Simulation summary

Formula & Symmetry & System & Theory & Remark & Formation energy per atom [eV/atom] & expt. \\
\hline
AuCu4Zn4 & I4/mmm & - & r2SCAN+SOC & doubtful: it includes the strain energy of another functional's geometry & -0.1 & - \\
ScAg$_{2}$InO$_{4}$ & P$\bar{3}$m1 & - & MACE-MPA-0 (machine-learned potential) & - & -1.8 & - \\
stillwellite-type strontium borophosphate & - & - & optB86b-vdW & doubtful: it includes the strain energy of another functional's geometry & -2.9 & - \\
BaMg$_{6}$AgAu$_{3}$ & Amm2 & - & DFT (PBEsol) & - & -0.5 & - \\
CoTeI & Pmmn & sheet, 1 layer & MACE-MPA-0 (machine-learned potential) & doubtful: it includes the strain energy of another functional's geometry & -0.2 & - \\
MgSc4C2S & P-6m2 & - & PET-OMat-S (machine-learned potential) & - & -0.9 & - \\
α-tungsten monoboride & I4$_{1}$/amd & - & HSE06 hybrid DFT & doubtful: it includes the strain energy of another functional's geometry & -0.4 & formation enthalpy = -17 kcal/mol (298 K) \\
NbRh5In4 & P4/mmm & - & vdW-DF3-opt2 & doubtful: it includes the strain energy of another functional's geometry & -0.4 & - \\
La$_{3}$Al$_{3}$Si & Imm2 & - & DFT (PBEsol) & - & -0.5 & - \\
K2SBr6 & Fm-3m & - & HSE06 hybrid DFT & - & -0.8 & - \\
BaCaNi$_{4}$Ge$_{2}$ & P$\bar{6}$m2 & - & HSE06 hybrid DFT & doubtful: it includes the strain energy of another functional's geometry & -0.4 & - \\
Mg$_{2}$IrAl$_{3}$ & P6$_{3}$/mmc & - & r2SCAN+D3(BJ)-ATM & - & -0.5 & - \\